We ran AM05 on NbPt3 [I4/mmm] and found that its D(E) averaged from about 0.2 eV below to about 0.2 eV above E_F is 0.514 states/eV per atom and its mean magnitude of the group velocity on the Fermi surface is 4.631 10⁵ m/s.
When TaPt2 [Cmcm, no. 63] is calculated with AM05, the D(E) averaged from about 0.2 eV below to about 0.2 eV above E_F is 0.457 states/eV per atom.
We ran r²SCAN+rVV10 on SrAu3Zn2 [P6/mmm] and found that its D(E) averaged from about 0.2 eV below to about 0.2 eV above E_F is 0.368 states/eV per atom.
When Hf3ZrN4 [Pmmm] is calculated with r²SCAN+rVV10, the D(E) averaged from about 0.2 eV below to about 0.2 eV above E_F is 0.297 states/eV per atom.
We ran HSE06 on Ta4Cr3 [P6/mmm, no. 191] (+3.6% uniaxial strain along [0001], other dimensions held) and found that its D(E) averaged from about 0.2 eV below to about 0.2 eV above E_F is 0.624 states/eV per atom, its strain energy E_s is 22.50 meV/atom and its uniaxial normal stress (compression negative) is 12.57 GPa.
When ZrTiSe3Te [P3m1] is calculated with HSE06, the D(E) averaged from about 0.2 eV below to about 0.2 eV above E_F is 0.155 states/eV per atom.
When YIrP2 [I-4m2] (on the lattice of YNiP2) is calculated with HSE06, the D(E) averaged from about 0.2 eV below to about 0.2 eV above E_F is 0.371 states/eV per atom and the mean magnitude of the group velocity on the Fermi surface is 5.592 10⁵ m/s.
When Ir2Si [P-62m] is calculated with PBEsol, the D(E) averaged from about 0.2 eV below to about 0.2 eV above E_F is 0.855 states/eV per atom.
When WC-type MoN is calculated with OFR2, the D(E) averaged from about 0.2 eV below to about 0.2 eV above E_F is 0.549 states/eV per atom and the mean magnitude of the group velocity on the Fermi surface is 6.252 10⁵ m/s.
We ran vdW-DF2 on LaAuCuGa [R3m] and found that its D(E) averaged from about 0.2 eV below to about 0.2 eV above E_F is 0.724 states/eV per atom and its mean magnitude of the group velocity on the Fermi surface is 3.752 10⁵ m/s.
We ran LDA on Ge5Sn [Imm2, no. 44] and found that its D(E) averaged from about 0.2 eV below to about 0.2 eV above E_F is 0.041 states/eV per atom.
We ran PBEsol on VCu3 [Pm-3m, no. 221] (on the lattice of VIr3) and found that its D(E) averaged from about 0.2 eV below to about 0.2 eV above E_F is 0.663 states/eV per atom, its mean magnitude of the group velocity on the Fermi surface is 3.639 10⁵ m/s, its electron spin polarization in an energy window around E_F is -4.86 % and its largest atomic spin magnetic moment is 2.240 Bohr magnetons.
We ran PBEsol on HfMoSi2C4 [P3m1] (+1% biaxial strain in the (0001) plane) (remark: doubtful: the average over energy may be far from the value at the Fermi level itself, and can even change the other way) and found that its D(E) averaged from about 0.2 eV below to about 0.2 eV above E_F is 0.342 states/eV per atom.
When Z-phase TaCrN is calculated with r²SCAN+SOC, the D(E) averaged from about 0.2 eV below to about 0.2 eV above E_F is 0.339 states/eV per atom.
We ran rev-vdW-DF2 on LaYBi2 [R-3m, no. 166] (+1% biaxial strain in the (10-10) plane) and found that its D(E) averaged from about 0.2 eV below to about 0.2 eV above E_F is 0.151 states/eV per atom and its mean magnitude of the group velocity on the Fermi surface is 5.390 10⁵ m/s.
We ran r2SCAN on Ti4V2C3 [P31m, no. 157] and found that its D(E) averaged from about 0.2 eV below to about 0.2 eV above E_F is 1.027 states/eV per atom.